{"formula": "non-crystalline Al-Ti-Mg-O (cation ratio Al:Ti:Mg = 72:19:9)", "xc": "r²SCAN+rVV10", "remark": "a learned potential made the glass; this method failed its lab check; its conductivities tend to be low", "AF thermal conductivity at 300 K [W/(m·K)]": 1.42, "thermal diffusivity D at T = 300 K [mm²/s]": 0.562}
{"formula": "non-crystalline B0.44C0.56:H (25 at.% H, 2.004 g/cm3)", "xc": "r²SCAN with HSE06's shift", "remark": "a learned potential made the glass; this method failed a lab check: refractive index", "refractive index (633 nm)": 2.406}
{"formula": "amorphous Al32Mg29Si23Sc16 oxide", "xc": "DFT-HSE06", "remark": "a learned potential made the glass", "computed band gap including tail states [eV]": 5.270}
{"formula": "non-crystalline Si-P-Ba-O (cation ratio Si:P:Ba = 54:29:17)", "xc": "r²SCAN+rVV10", "remark": "a learned potential made the glass", "clamped-ion relative permittivity": 2.39, "static permittivity εs": 6.12}
{"formula": "amorphous As35Te65", "xc": "r²SCAN+rVV10", "remark": "a learned potential made the glass", "density [g/cm3]": 5.49}
{"formula": "non-crystalline ZTO (Sn:Zn = 52:48)", "xc": "r²SCAN+rVV10", "remark": "a learned potential made the glass", "density [g/cm3]": 6.19}
{"formula": "amorphous In71Ga16Si13 oxide", "xc": "r²SCAN with HSE06's shift", "remark": "a learned potential made the glass", "refractive index (633 nm)": 2.006}
{"formula": "non-crystalline (Hf0.72Si0.28)O2", "xc": "r²SCAN+rVV10", "remark": "a learned potential made the glass; this method failed its lab check; its conductivities tend to be low", "AF thermal conductivity at 300 K [W/(m·K)]": 0.693, "thermal diffusivity D at T = 300 K [mm²/s]": 0.297}
{"formula": "non-crystalline Hf-Nb-Ta-Te-O (cation ratio Hf:Nb:Ta:Te = 42:18:10:30)", "xc": "r²SCAN with HSE06's shift", "remark": "a learned potential made the glass", "computed Tauc optical gap [eV]": 3.902, "refractive index (633 nm)": 2.107}
{"formula": "non-crystalline ITO (In:Sn = 52:48)", "xc": "r²SCAN+rVV10", "remark": "a learned potential made the glass; this method failed its lab check; its conductivities tend to be low", "kAF (T = 600 K) [W/(m·K)]": 0.885}
{"formula": "non-crystalline Al-doped HfO2 (20 cation % Al)", "xc": "r²SCAN+rVV10", "remark": "a learned potential made the glass", "clamped-ion relative permittivity": 4.15, "static permittivity εs": 17.9}
{"formula": "non-crystalline Si33.3Al8.3O16.9N41.4", "xc": "r²SCAN+rVV10", "remark": "a learned potential made the glass; this method failed its lab check; its conductivities tend to be low", "AF thermal conductivity at 300 K [W/(m·K)]": 1.34, "thermal diffusivity D at T = 300 K [mm²/s]": 0.629}